DFT results

Compound; Functional; Remark; Hopping rate per path for step descent at 25 °C [s⁻¹]; Hopping rate per path for step descent at 100 °C [s⁻¹]; Hopping rate per path for step descent at 250 °C [s⁻¹]; Hopping rate per path for step descent at 400 °C [s⁻¹]
single aluminum adatom at an A-type step, with its square microfacet, on Cu(111); transition-state theory on RPBE with r2SCAN+rVV10's prefactor; the same calculation in r2SCAN+rVV10 missed its lab check on barriers; 630000; 1.4e+07; 5.1e+08; 3.7e+09